DFT results

Calculations on the surface reaction cyclo[CH(SiH)CHCHCHCH]* → (C5H5)* + SiH* over the Si-terminated (101̄2) plane of NbSi₂ with optB88-vdW//rev-vdW-DF2 (remark: not checked against measurements) yield a ΔE of reaction with adsorbates at infinite separation of -0.16 eV.

Calculations on the reaction Ru(tmm)(CO)3 → Ru(tmm)(CO)2* + CO* (Ru(tmm)(CO)3 = tricarbonyl(trimethylenemethane)ruthenium) at a full inhibitor layer of pyridine (bound by pyridine → C5H4N* + ½ H2; 4.7 per nm²) on pristine W(110) (1.48 nm² supercell) with optB88-vdW//r2SCAN+rVV10 (remark: not checked against measurements; the inhibitors move aside, over an unknown barrier) yield a final-state energy with products adsorbed, relative to reactants at infinite separation of 0.14 eV.

Calculations on cleavage of Si₃H₈* into SiH₃SiH₂* and SiH₃* on MnP-type RhSi(011) terminated by Si (axis convention b < a < c) with RPBE//rev-vdW-DF2 (remark: not checked against measurements; an adsorbate has partly split) yield a ΔE of reaction with adsorbates at infinite separation of -1.62 eV.

With RPBE//rev-vdW-DF2, we obtain for the Rh(111) surface reaction cyclo[CH₂CH₂CH₂CHCHCH]* → 1,3-cyclohexadiene* + H* (chd: 1,3-cyclohexadiene) (remark: not checked against measurements) a ΔE of reaction with adsorbates at infinite separation of -0.04 eV.

With RPBE//rev-vdW-DF2, we obtain for the step HI* + O* → OH* + I* on the (321) facet of Mo (remark: not checked against measurements) a ΔE of reaction with adsorbates at infinite separation of -1.79 eV.

With optB88-vdW//r2SCAN+rVV10, we obtain for the reaction EtOH → C2H5O* + H* (by C-H scission, on the surface's metal atoms; EtOH = ethanol) on clean (100)-oriented TiN surface (1.16 nm² supercell) (remark: not checked against measurements) a final-state energy with products adsorbed, relative to reactants at infinite separation of -0.20 eV.

With r2SCAN+rVV10//rev-vdW-DF2, we obtain for the elementary step CH₃CC* + O* → CH₂CC* + OH* on Co(0001) (remark: not checked against measurements) a ΔE of reaction with adsorbates at infinite separation of 0.39 eV.

Calculations on the etch step (*Si)SiH3 + H(g) → *Si• + SiH4(g) (H• breaking the last Si-Si back bond; once the site has reacted with 2 H2) on hydrogen-passivated Si₀.₅Ge₀.₅(100)-2×1 surface with a single H bonded to every dimer atom (at a site with one Si that starts bonded to H at 1.48, H at 1.49, H at 1.49 and Si at 2.35 Å, whose 2.35 Å bond breaks, 1.22 nm² cell) with rev-vdW-DF2//r2SCAN+rVV10 (remark: not checked against measurements; may include the relief of strain in an etched pit; one random arrangement of the alloy) yield a relative energy of the separated products (separated reactants = 0) of -1.38 eV, a reaction energy from separated reactants to adsorbed products of -1.68 eV and a desorption energy E_des of the volatile product of 0.29 eV.

Calculations on the decomposition SiHCH₂CHCH₂* → SiCH₂CHCH₂* + H* over Ni-terminated δ-Ni₂Si(100), indexed with b < a < c with r2SCAN+rVV10//rev-vdW-DF2 (remark: not checked against measurements) yield a ΔE of reaction with adsorbates at infinite separation of -0.15 eV.

Calculations on the surface reaction MoO₂Br₂_ad → MoO₂Br_ad + Br_ad on Si-terminated MoSi₂(112) (tetragonal phase) in the presence of 12.1 coadsorbed O per nm² (surface cell area 1.24 nm²) with r2SCAN+rVV10//rev-vdW-DF2 (remark: this method puts whole depositions too far uphill; the surface itself rearranges; the layer rearranges into a higher form than its reference, and a lower one may exist; it may split as it lands; the layer has a lower arrangement that the search missed; may include a further rebuilding of the surface) yield a ΔE of reaction with adsorbates at infinite separation of 0.52 eV.

With rev-vdW-DF2, we obtain for the reaction Al(EtCp)(CH3)2* → Al(EtCp)(CH3)* + CH3* on Al-terminated RuAl(100) (remark: this method puts whole depositions too far uphill) a ΔE of reaction with adsorbates at infinite separation of 0.16 eV.

Calculations on the elementary step SiI₄* + * → SiI₃* + I* on TaSi₂(101̄2) with Si termination with r2SCAN+rVV10//rev-vdW-DF2 (remark: not checked against measurements; the surface itself rearranges) yield a ΔE of reaction with adsorbates at infinite separation of -1.74 eV.

With RPBE//rev-vdW-DF2, we obtain for the reaction of adsorbed SiF with adsorbed H to give adsorbed HF and adsorbed Si on the Si-terminated (110) surface of Mo₅Si₃ (remark: not checked against measurements) a ΔE of reaction with adsorbates at infinite separation of 1.75 eV.

With r2SCAN+rVV10//rev-vdW-DF2, we obtain for the reaction CH3CHCH* → CH3CCH* + H* on Ni(111) (remark: not checked against measurements) a ΔE of reaction with adsorbates at infinite separation of -0.60 eV.

With r2SCAN+rVV10//rev-vdW-DF2, we obtain for TiF₂* + H* → TiF* + HF* on the Si-terminated C49-TiSi₂(021) surface (lattice parameters a < c < b) (remark: this method puts whole depositions too far uphill; the surface itself rearranges) a ΔE of reaction with adsorbates at infinite separation of 1.67 eV.

Calculations on the reaction Hf(NMe2)4 → HfC8H24N4(H)* (in which the surface's O-H bond parts, with what it took from the surface in brackets; Hf(NMe2)4 = tetrakis(dimethylamido)hafnium) at a full inhibitor layer of chlorotrimethylsilane (bound by SiMe3Cl + H* → SiC3H9* + HCl; 2.5 per nm²), less one molecule per cell, on amorphous HfO₂ with 6.7 OH/nm² (1.19 nm² supercell) with optB88-vdW//r2SCAN+rVV10 (remark: not checked against measurements; a product has no bond to the surface, and might desorb; one patch of a glass that a learned potential made) yield a final-state energy with products adsorbed, relative to reactants at infinite separation of -1.35 eV.

Calculations on HCHO* dissociation to CH₂* + O* over the Ru/Si-terminated CsCl-type RuSi(110) slab with rev-vdW-DF2 (remark: not checked against measurements) yield a ΔE of reaction with adsorbates at infinite separation of -0.34 eV.

With rev-vdW-DF2//r2SCAN+rVV10, we obtain for the reaction CoCp(CO)2 → Co(C5H5)(CO)* + CO* (CoCp(CO)2 = dicarbonyl(cyclopentadienyl)cobalt) at a full inhibitor layer of butanethiol (bound by BuSH → C4H9S* + ½ H2; 5.7 per nm²) on pristine Ru(0001) (1.57 nm² supercell) (remark: not checked against measurements; a spectator ligand has slipped on or left its metal; the inhibitors move aside, over an unknown barrier) a final-state energy with products adsorbed, relative to reactants at infinite separation of 2.14 eV.

Calculations on the reaction Al(CH3)2Cl* → Al(CH3)Cl* + CH3* on Al/Sc-terminated Al3Sc(111) with rev-vdW-DF2 (remark: this method puts whole depositions too far uphill) yield a ΔE of reaction with adsorbates at infinite separation of -0.13 eV.

With rev-vdW-DF2//r2SCAN+rVV10, we obtain for the reaction RuO4 → RuO3* + O* (with further changes of bonds, opening one of the surface's Si-Si bonds, with one of its O inserted into a bond of the surface) on Si(100)-(2×1), with one H on each dimer atom (1.18 nm² cell) (remark: not checked against measurements; other bonds change too; the path was followed in a higher electronic state) a final-state energy with products adsorbed, relative to reactants at infinite separation of -3.59 eV.

With rev-vdW-DF2, we obtain for the reaction CH2C(CH2)NH2* → CH2C(CH2)NH* + H* on Cu(111) (remark: not checked against measurements) a ΔE of reaction with adsorbates at infinite separation of 0.61 eV.

With optB88-vdW//rev-vdW-DF2, we obtain for the reaction Al(dmap)(CH3)2* → Al(dmap)(CH3)* + CH3* on Al-terminated θ-CuAl2(001) (dmap: 1-dimethylamino-2-propoxide) (remark: this method puts whole depositions too far uphill) a ΔE of reaction with adsorbates at infinite separation of -0.10 eV.

Calculations on NCCN(ads) → 2 CN(ads) on Ir(111) with RPBE//rev-vdW-DF2 (remark: not checked against measurements) yield a ΔE of reaction with adsorbates at infinite separation of -0.33 eV.

With RPBE//r2SCAN+rVV10, we obtain for the ligand transfer F* + AlCl(CH3)2 → Cl* + AlF(CH3)2, which hands Cl to a top Hf atom (originally bonded to 6 F) on amorphous HfF₄ (1.39 nm² surface cell) (remark: not checked against measurements; one site of one small amorphous model) a ΔE_r from isolated reactants to desorbed products of 0.12 eV, a reaction energy from the separated reactants to the adsorbed products, before desorption of -0.24 eV and a ΔE_des of the gaseous product of 0.36 eV.